r2SCAN gives LiLa2HO3 [No. 71] an electron–LO-phonon coupling constant α_e of 2.15, a stabilisation energy of the electron polaron of 146 meV, an electron polaron mass of 1.1 m_e, a hole Fröhlich coupling constant of 2.97, a hole polaron binding energy of 207 meV and a m_pol (holes) of 2.6 m_e.
r2SCAN + spin-orbit coupling predicts that valence-band holes in Ag2SiP2 [No. 122] (remark: The undoped crystal's own electrons and holes change the coefficient by 10 μV/K or more up to 10¹⁸ per cm³ at 600 K and up to 10¹⁹ at 900 K, and the second set's often at heavier doping and lower temperature too. Those values, of which some even have their sign reversed, hang on the gap, and on giving electrons and holes the same relaxation time. r2SCAN usually makes a gap too narrow. HSE06 gives these bands a gap of 0.62 eV) has a Seebeck coefficient (1e+18 cm⁻³ doping, 600 K) of 233 μV K⁻¹, a Seebeck coefficient (1e+19 cm⁻³ doping, 600 K) of 236 μV K⁻¹, a Seebeck coefficient (1e+20 cm⁻³ doping, 600 K) of 102 μV K⁻¹ and a Seebeck coefficient (1e+21 cm⁻³ doping, 600 K) of 82 μV K⁻¹.
r2SCAN predicts that La5YN6 [No. 12] has a ΔE_f of -1.57 eV atom⁻¹.
r2SCAN+U gives MgCo2O4 [Fd-3m] a mean on-site force constant Φ_ii of Mg of 219 N/m, a mean on-site force constant Φ_ii of Co of 515 N/m and a mean on-site force constant Φ_ii of O of 288 N/m.